Q: What does r2SCAN+rVV10 give for a freestanding (010) film of orthorhombic TiO2 (brookite, space group Pbca) with a thickness of 7 cation layers (hkl relative to a 9.2 Å × 5.4 Å × 5.1 Å cell, unpassivated) (remark: not checked against measurements)?
A: The diagonal component of the surface stress tensor along the 5.12 Å cell edge (tension positive) is 0.78 N/m, the τ_⊥ (surface stress normal to the 5.12 Å cell edge, tension positive) is -2.22 N/m and the magnitude of the surface stress f_xy (x along the 5.12 Å cell edge) is 0.00 N/m.

Task: estimate the r2SCAN+rVV10 result for a freestanding (11-20)-oriented α-Al2O3 (corundum structure, R-3c) film 6 cation layers thick (both surfaces with 1 × (2 F in place of one O) per 36 Å² cell each, indexed to a 4.8 Å × 4.8 Å × 13.0 Å cell) (remark: not checked against measurements).
Answer: diagonal component of the surface stress tensor along the 5.12 Å cell edge (tension positive) -0.57 N/m, τ_⊥ (surface stress normal to the 5.12 Å cell edge, tension positive) 2.41 N/m and magnitude of the surface stress f_xy (x along the 5.12 Å cell edge) 0.84 N/m